Computed values

[HISS] (001) orthorhombic InBr2 surface [Pnna], film thickness 5.2 Å: computed VBM–CBM gap = 4.33 eV
[MACE-MPA-0 (machine-learned potential)] (0001) hexagonal VSn2 surface [P6222], film thickness 9.7 Å: surface energy σ = 0.57 J/m²
[r2SCAN] lacunar spinel Mo4AlS8 [F-43m]: N(E) within ~0.4 eV of E_F = 0.433 states/eV per atom, spin polarization ratio near the Fermi energy = -28.23 %, max. atomic spin moment m_s = 0.222 μ_B
[BEEF-vdW] Rh3NiAl4 [P4/mmm], neutral Rh-on-Al antisite (8-fold site), 32-atom cell, from the pure elements: E_form = 2.77 eV